r2SCAN gives Ag2Ga2Se3S (C2) an electronic permittivity of 7.33, an ionic permittivity of 2.99, a refractive index of 2.71, a birefringence of 0.055, a reflectance below the gap of 0.212 and an electronic polarisability of 31.0 Å³ per formula unit.

r2SCAN predicts that SrZr4(PO4)6 (R-3) has a highest phonon frequency of 1232 cm-1, a highest longitudinal phonon frequency at gamma of 1232 cm-1, a mean phonon frequency of 484 cm-1, a Debye temperature of the mean phonon frequency of 929 K, a widest phonon gap of 322 cm-1 and a zero point energy of 90.1 meV/atom.

HSE06 + spin-orbit coupling predicts that electrons in the conduction band of ordered Bi2Te1.5Se1.5 (Cm) has a Seebeck coefficient at 900 K (doping 1e+18 per cm³) of -35 μV/K, a Seebeck coefficient at 900 K (doping 1e+19 per cm³) of -89 μV/K and a Seebeck coefficient at 900 K (doping 1e+20 per cm³) of -120 μV/K.

HSE06 + spin-orbit coupling gives Ba2Ca2P2O (I4/mmm) a undoped carriers of each sign (600 K) of 5.8e+14 per cm³ and a undoped carriers of each sign (900 K) of 4.6e+16 per cm³.

r2SCAN predicts that NdGa2Al2 (I4/mmm) has a percent change of axes for 1 percent of volume (a) of 0.34 and a percent change of axes for 1 percent of volume (c) of 0.32.

HSE06 + spin-orbit coupling predicts that electrons in the conduction band of BaAgAs (P63/mmc) has a Seebeck coefficient at 600 K (doping 1e+18 per cm³) of -607 μV/K, a Seebeck coefficient at 600 K (doping 1e+19 per cm³) of -416 μV/K, a Seebeck coefficient at 600 K (doping 1e+20 per cm³) of -246 μV/K and a Seebeck coefficient at 600 K (doping 1e+21 per cm³) of -110 μV/K.

r2SCAN predicts that Ge2O3F2 (P-1) has an isochoric specific heat at 298 K of 0.546 J/(g K).

r2SCAN predicts that CdBeSe2 (Pmn21) has an electronic permittivity of 6.15, an ionic permittivity of 3.27, a refractive index of 2.48, a birefringence of 0.114, a reflectance below the gap of 0.181 and an electronic polarisability of 13.4 Å³ per formula unit.